DFT results

crystal; space group; case; theory; result
CuRb2Se2Te2V; Fdd2; -; r²SCAN+rVV10; "density 4.55 g/cm³; energy above competing phases 29 meV/atom; cohesive energy 3.52 eV/atom"
NiCu12Ga3; P63/mmc; -; r²SCAN; volume 11.9 Å³/atom
Al3Pm; R-3m; (10-11) face; r²SCAN; surface energy 1.20 J/m2
Au2C2Ti3; P-3m1; -; r²SCAN; "shear modulus 69 GPa; Young's modulus 181 GPa"
CuIrNbNi4Te2; I-4m2; -; r²SCAN; "density 9.27 g/cm³; energy above competing phases 99 meV/atom; cohesive energy 4.70 eV/atom; states at Fermi level 0.45 per eV per atom"
B3Ba5BrO9; C2221; -; r²SCAN+rVV10; formation energy -3.05 eV/atom
AgAlS3TeZn2; Pmn21; -; r²SCAN; formation energy -0.82 eV/atom
BiNaNiO6W; Pc; -; r²SCANh; "calculated least direct gap 3.56 eV; density 7.98 g/cm³; energy above competing phases 66 meV/atom"
AlIrZr; Pnma; -; r²SCAN; "shear modulus 40 GPa; Young's modulus 112 GPa"
BiFO2Zn; P4mm; -; r²SCAN+rVV10; volume 14.1 Å³/atom
HfMo7N12; Cm; -; r²SCAN; formation energy -0.64 eV/atom
Ge10Ir4Lu5; P4/mbm; (110) face; r²SCAN; work function 3.64 eV